Crystal, System, Method, Bader charge of the Al atom [e], Total Bader charge of the ligands [e], Outward displacement of the Al atom [Å], Length of the Al atom's shortest bond to the surface [Å], Number of the Al atom's remaining bonds to the surface
α-AlF₃(01-12) at the hexacoordinated surface site, "top Al atom (originally bonded to 6 F) carrying 1 NMe2 (the surface has 1 F fewer), 1.92 nm^2 surface supercell", r2SCAN+rVV10, 2.63, -0.76, -0.02, 1.85, 5